Computed values

isolated neutral Co–W diatomic system, lowest electronic state found
functional: scalar-relativistic r²SCAN
excitation energy from the lowest to the next electron configuration found at 0.4 Å: 0.01 eV
excitation energy from the lowest to the next electron configuration found at 0.45 Å: 0.08 eV
excitation energy from the lowest to the next electron configuration found at 0.5 Å: 0.43 eV
excitation energy from the lowest to the next electron configuration found at 0.6 Å: 0.86 eV
excitation energy from the lowest to the next electron configuration found at 0.7 Å: 0.01 eV
excitation energy from the lowest to the next electron configuration found at 0.8 Å: 0.35 eV

an isolated pair of neutral O and Ta atoms, lowest electronic state found
functional: scalar-relativistic r²SCAN
excitation energy from the lowest to the next electron configuration found at 0.5 Å: 0.39 eV
excitation energy from the lowest to the next electron configuration found at 0.6 Å: 0.70 eV
excitation energy from the lowest to the next electron configuration found at 0.7 Å: 0.84 eV
excitation energy from the lowest to the next electron configuration found at 0.8 Å: 0.54 eV
excitation energy from the lowest to the next electron configuration found at 0.9 Å: 0.81 eV
excitation energy from the lowest to the next electron configuration found at 1 Å: 0.76 eV

an isolated pair of neutral B and Si atoms, lowest electronic state found
functional: scalar-relativistic r²SCAN
excitation energy from the lowest to the next electron configuration found at 1.4 Å: 0.40 eV
excitation energy from the lowest to the next electron configuration found at 1.5 Å: 0.05 eV
excitation energy from the lowest to the next electron configuration found at 1.6 Å: 0.50 eV

isolated neutral Ne–Sc diatomic system, lowest electronic state found
functional: scalar-relativistic r²SCAN
excitation energy from the lowest to the next electron configuration found at 2.8 Å: 0.07 eV
excitation energy from the lowest to the next electron configuration found at 3 Å: 0.06 eV
excitation energy from the lowest to the next electron configuration found at 3.25 Å: 0.03 eV

an isolated pair of neutral Rh and Ba atoms, lowest electronic state found
functional: scalar-relativistic r²SCAN
excitation energy from the lowest to the next electron configuration found at 0.6 Å: 0.12 eV
excitation energy from the lowest to the next electron configuration found at 0.7 Å: 0.09 eV
excitation energy from the lowest to the next electron configuration found at 0.8 Å: 0.29 eV
excitation energy from the lowest to the next electron configuration found at 0.9 Å: 0.87 eV

isolated neutral Mg–La diatomic system, lowest electronic state found
functional: scalar-relativistic r²SCAN
excitation energy from the lowest to the next electron configuration found at 0.25 Å: 0.09 eV
excitation energy from the lowest to the next electron configuration found at 0.3 Å: 0.31 eV
excitation energy from the lowest to the next electron configuration found at 0.35 Å: 0.41 eV
excitation energy from the lowest to the next electron configuration found at 0.45 Å: 0.51 eV
excitation energy from the lowest to the next electron configuration found at 0.5 Å: 0.50 eV
excitation energy from the lowest to the next electron configuration found at 0.6 Å: 0.20 eV

an isolated pair of neutral Al and Cd atoms, lowest electronic state found
functional: scalar-relativistic r²SCAN
excitation energy from the lowest to the next electron configuration found at 2.6 Å: 0.60 eV

an isolated pair of neutral Y and Bi atoms, lowest electronic state found
functional: scalar-relativistic r²SCAN
excitation energy from the lowest to the next electron configuration found at 2.4 Å: 0.62 eV
excitation energy from the lowest to the next electron configuration found at 2.6 Å: 0.39 eV

an isolated pair of neutral Zn and Ag atoms, lowest electronic state found
functional: scalar-relativistic r²SCAN
excitation energy from the lowest to the next electron configuration found at 0.35 Å: 0.42 eV
excitation energy from the lowest to the next electron configuration found at 0.4 Å: 0.34 eV
excitation energy from the lowest to the next electron configuration found at 0.45 Å: 0.85 eV
excitation energy from the lowest to the next electron configuration found at 0.5 Å: 0.16 eV
excitation energy from the lowest to the next electron configuration found at 0.7 Å: 0.87 eV
excitation energy from the lowest to the next electron configuration found at 0.8 Å: 0.09 eV

an isolated pair of neutral Y and Pd atoms, lowest electronic state found
functional: scalar-relativistic r²SCAN
excitation energy from the lowest to the next electron configuration found at 0.3 Å: 0.89 eV
excitation energy from the lowest to the next electron configuration found at 0.35 Å: 0.06 eV
excitation energy from the lowest to the next electron configuration found at 0.4 Å: 0.33 eV
excitation energy from the lowest to the next electron configuration found at 0.45 Å: 0.06 eV
excitation energy from the lowest to the next electron configuration found at 0.5 Å: 0.07 eV
excitation energy from the lowest to the next electron configuration found at 0.6 Å: 0.61 eV

isolated neutral Mn–Ba diatomic system, lowest electronic state found
functional: scalar-relativistic r²SCAN
excitation energy from the lowest to the next electron configuration found at 0.4 Å: 0.63 eV
excitation energy from the lowest to the next electron configuration found at 0.5 Å: 0.95 eV
excitation energy from the lowest to the next electron configuration found at 0.6 Å: 0.65 eV
excitation energy from the lowest to the next electron configuration found at 1.2 Å: 0.55 eV
excitation energy from the lowest to the next electron configuration found at 1.3 Å: 0.93 eV
excitation energy from the lowest to the next electron configuration found at 1.6 Å: 0.43 eV

isolated neutral F–Mn diatomic system, lowest electronic state found
functional: scalar-relativistic r²SCAN
excitation energy from the lowest to the next electron configuration found at 1.3 Å: 0.51 eV
excitation energy from the lowest to the next electron configuration found at 1.4 Å: 0.27 eV
excitation energy from the lowest to the next electron configuration found at 1.5 Å: 0.17 eV

isolated neutral Ti–Rb diatomic system, lowest electronic state found
functional: scalar-relativistic r²SCAN
excitation energy from the lowest to the next electron configuration found at 2 Å: 0.58 eV
excitation energy from the lowest to the next electron configuration found at 2.2 Å: 0.44 eV
excitation energy from the lowest to the next electron configuration found at 2.4 Å: 0.41 eV
excitation energy from the lowest to the next electron configuration found at 2.6 Å: 0.28 eV
excitation energy from the lowest to the next electron configuration found at 2.8 Å: 0.19 eV

isolated neutral B–Kr diatomic system, lowest electronic state found
functional: scalar-relativistic r²SCAN
excitation energy from the lowest to the next electron configuration found at 0.2 Å: 0.97 eV
excitation energy from the lowest to the next electron configuration found at 0.25 Å: 0.85 eV
excitation energy from the lowest to the next electron configuration found at 0.3 Å: 0.88 eV
excitation energy from the lowest to the next electron configuration found at 0.7 Å: 0.79 eV
excitation energy from the lowest to the next electron configuration found at 0.8 Å: 0.18 eV
excitation energy from the lowest to the next electron configuration found at 0.9 Å: 0.72 eV

isolated neutral Ni–Pb diatomic system, lowest electronic state found
functional: scalar-relativistic r²SCAN
excitation energy from the lowest to the next electron configuration found at 1.6 Å: 0.25 eV
excitation energy from the lowest to the next electron configuration found at 1.8 Å: 0.75 eV
excitation energy from the lowest to the next electron configuration found at 2 Å: 0.60 eV
excitation energy from the lowest to the next electron configuration found at 2.2 Å: 0.33 eV

isolated neutral P–Rh diatomic system, lowest electronic state found
functional: scalar-relativistic r²SCAN
excitation energy from the lowest to the next electron configuration found at 1.3 Å: 0.03 eV
excitation energy from the lowest to the next electron configuration found at 1.4 Å: 0.22 eV
excitation energy from the lowest to the next electron configuration found at 1.5 Å: 0.32 eV
excitation energy from the lowest to the next electron configuration found at 1.6 Å: 0.32 eV
excitation energy from the lowest to the next electron configuration found at 1.8 Å: 0.17 eV
excitation energy from the lowest to the next electron configuration found at 2 Å: 0.06 eV

an isolated pair of neutral Zn and Tc atoms, lowest electronic state found
functional: scalar-relativistic r²SCAN
excitation energy from the lowest to the next electron configuration found at 2.2 Å: 0.40 eV
excitation energy from the lowest to the next electron configuration found at 2.4 Å: 0.34 eV

isolated neutral N–Zr diatomic system, lowest electronic state found
functional: scalar-relativistic r²SCAN
excitation energy from the lowest to the next electron configuration found at 0.8 Å: 0.33 eV
excitation energy from the lowest to the next electron configuration found at 0.9 Å: 0.49 eV
excitation energy from the lowest to the next electron configuration found at 1 Å: 0.02 eV
excitation energy from the lowest to the next electron configuration found at 1.1 Å: 0.37 eV
excitation energy from the lowest to the next electron configuration found at 1.2 Å: 0.61 eV
excitation energy from the lowest to the next electron configuration found at 1.3 Å: 0.76 eV

isolated neutral Cr–Au diatomic system, lowest electronic state found
functional: scalar-relativistic r²SCAN
excitation energy from the lowest to the next electron configuration found at 1.3 Å: 0.31 eV
excitation energy from the lowest to the next electron configuration found at 1.4 Å: 0.64 eV

isolated neutral Ar–Ag diatomic system, lowest electronic state found
functional: scalar-relativistic r²SCAN
excitation energy from the lowest to the next electron configuration found at 0.25 Å: 0.16 eV
excitation energy from the lowest to the next electron configuration found at 0.3 Å: 0.85 eV
excitation energy from the lowest to the next electron configuration found at 0.4 Å: 0.64 eV
excitation energy from the lowest to the next electron configuration found at 0.5 Å: 0.54 eV
excitation energy from the lowest to the next electron configuration found at 0.6 Å: 0.29 eV

isolated neutral Cl–Xe diatomic system, lowest electronic state found
functional: scalar-relativistic r²SCAN
excitation energy from the lowest to the next electron configuration found at 0.8 Å: 0.34 eV
excitation energy from the lowest to the next electron configuration found at 0.9 Å: 0.16 eV
excitation energy from the lowest to the next electron configuration found at 1.2 Å: 0.09 eV
excitation energy from the lowest to the next electron configuration found at 1.3 Å: 0.67 eV

isolated neutral O–Co diatomic system, lowest electronic state found
functional: scalar-relativistic r²SCAN
excitation energy from the lowest to the next electron configuration found at 1.1 Å: 0.80 eV
excitation energy from the lowest to the next electron configuration found at 1.2 Å: 0.75 eV
excitation energy from the lowest to the next electron configuration found at 1.3 Å: 0.24 eV
excitation energy from the lowest to the next electron configuration found at 1.4 Å: 0.02 eV

an isolated pair of neutral Li and Sr atoms, lowest electronic state found
functional: scalar-relativistic r²SCAN
excitation energy from the lowest to the next electron configuration found at 0.6 Å: 0.94 eV
excitation energy from the lowest to the next electron configuration found at 0.7 Å: 0.57 eV
excitation energy from the lowest to the next electron configuration found at 0.8 Å: 0.25 eV
excitation energy from the lowest to the next electron configuration found at 0.9 Å: 0.11 eV
excitation energy from the lowest to the next electron configuration found at 1 Å: 0.08 eV
excitation energy from the lowest to the next electron configuration found at 1.1 Å: 0.10 eV

single gas-phase pair of neutral Ca atoms, lowest electronic state found
functional: scalar-relativistic r²SCAN
excitation energy from the lowest to the next electron configuration found at 1.2 Å: 0.05 eV
excitation energy from the lowest to the next electron configuration found at 1.3 Å: 0.23 eV
excitation energy from the lowest to the next electron configuration found at 1.4 Å: 0.33 eV
excitation energy from the lowest to the next electron configuration found at 1.5 Å: 0.38 eV
excitation energy from the lowest to the next electron configuration found at 1.6 Å: 0.43 eV
excitation energy from the lowest to the next electron configuration found at 1.8 Å: 0.63 eV

isolated neutral K–Hg diatomic system, lowest electronic state found
functional: scalar-relativistic r²SCAN
excitation energy from the lowest to the next electron configuration found at 1.5 Å: 0.83 eV
excitation energy from the lowest to the next electron configuration found at 1.6 Å: 0.65 eV
excitation energy from the lowest to the next electron configuration found at 1.8 Å: 0.37 eV
excitation energy from the lowest to the next electron configuration found at 2 Å: 0.17 eV
excitation energy from the lowest to the next electron configuration found at 2.4 Å: 0.16 eV
excitation energy from the lowest to the next electron configuration found at 2.6 Å: 0.32 eV

isolated neutral Xe–Ba diatomic system, lowest electronic state found
functional: scalar-relativistic r²SCAN
excitation energy from the lowest to the next electron configuration found at 1.3 Å: 0.10 eV
excitation energy from the lowest to the next electron configuration found at 1.4 Å: 0.28 eV
excitation energy from the lowest to the next electron configuration found at 1.5 Å: 0.61 eV
excitation energy from the lowest to the next electron configuration found at 1.6 Å: 0.66 eV
excitation energy from the lowest to the next electron configuration found at 1.8 Å: 0.09 eV
excitation energy from the lowest to the next electron configuration found at 2 Å: 0.39 eV

isolated neutral Zn–Ru diatomic system, lowest electronic state found
functional: scalar-relativistic r²SCAN
excitation energy from the lowest to the next electron configuration found at 1.8 Å: 0.56 eV
excitation energy from the lowest to the next electron configuration found at 2 Å: 0.14 eV
excitation energy from the lowest to the next electron configuration found at 2.2 Å: 0.20 eV
excitation energy from the lowest to the next electron configuration found at 2.4 Å: 0.12 eV

isolated neutral Ta–Bi diatomic system, lowest electronic state found
functional: scalar-relativistic r²SCAN
excitation energy from the lowest to the next electron configuration found at 1.5 Å: 0.72 eV
excitation energy from the lowest to the next electron configuration found at 1.6 Å: 0.30 eV
excitation energy from the lowest to the next electron configuration found at 1.8 Å: 0.24 eV
excitation energy from the lowest to the next electron configuration found at 2 Å: 0.11 eV
excitation energy from the lowest to the next electron configuration found at 2.2 Å: 0.10 eV

isolated neutral Sn–Re diatomic system, lowest electronic state found
functional: scalar-relativistic r²SCAN
excitation energy from the lowest to the next electron configuration found at 1.8 Å: 0.78 eV

isolated neutral In–Xe diatomic system, lowest electronic state found
functional: scalar-relativistic r²SCAN
excitation energy from the lowest to the next electron configuration found at 0.35 Å: 0.36 eV
excitation energy from the lowest to the next electron configuration found at 0.5 Å: 0.53 eV
excitation energy from the lowest to the next electron configuration found at 0.6 Å: 0.65 eV
excitation energy from the lowest to the next electron configuration found at 0.7 Å: 0.22 eV
excitation energy from the lowest to the next electron configuration found at 0.8 Å: 0.02 eV
excitation energy from the lowest to the next electron configuration found at 0.9 Å: 0.17 eV

isolated neutral Ba–Lu diatomic system, lowest electronic state found
functional: scalar-relativistic r²SCAN
excitation energy from the lowest to the next electron configuration found at 1.3 Å: 0.16 eV
excitation energy from the lowest to the next electron configuration found at 1.4 Å: 0.16 eV
excitation energy from the lowest to the next electron configuration found at 1.5 Å: 0.02 eV
excitation energy from the lowest to the next electron configuration found at 1.6 Å: 0.23 eV
excitation energy from the lowest to the next electron configuration found at 1.8 Å: 0.62 eV
excitation energy from the lowest to the next electron configuration found at 2 Å: 0.31 eV

isolated neutral Sb–Re diatomic system, lowest electronic state found
functional: scalar-relativistic r²SCAN
excitation energy from the lowest to the next electron configuration found at 2.2 Å: 0.12 eV
excitation energy from the lowest to the next electron configuration found at 2.4 Å: 0.06 eV